First-principles data

We ran HSE06 hybrid DFT on CsZnInCl6 [P312] and found that its lattice constant a is 6.537 Å, its lattice constant c is 7.879 Å, its density is 2.994 g/cm³, its mean distance to the nearest neighbour is 2.602 Å and its mean distance from Cl to its 2 nearest neighbours is 2.507 Å.